DFT results

Compound	Space group	System	Functional	Remark	Electron work function [eV]
hexagonal Ti2VC	No. 194	(11-20) surface plane, film thickness 7.3 Å	r2SCAN meta-GGA	-	3.3
triclinic Pd8SnAs2	No. 2	(100) surface plane, film thickness 4.5 Å	BEEF-vdW	-	4.9
cubic WRu2Al	No. 225	(110) surface plane, film thickness 10.7 Å	BLYP	-	4.1
ZrNi4P2	P42/mnm	(001) surface, 7.1 Å film	DFT (PBEsol)	-	4.6
Zr4S7Se	-	P substituting for S (site 3 of 3) in a sheet, 1 in 21	DFT (PBEsol)	doubtful	6.3
CaZn2GaSi	-	(100) slab, thickness ≈ 8 Å, indices referred to the ordered cell, Sr substituted for the outermost Ca	optB88-vdW	-	3.4
tetragonal TlCuF3	No. 140	(100) surface plane, film thickness 11.9 Å	DFT (PBEsol)	-	6.3
TiPt2Al	-	(110) slab, around 8 angstroms thick, outermost aluminum swapped out for tin	DFT (PBEsol)	-	4.4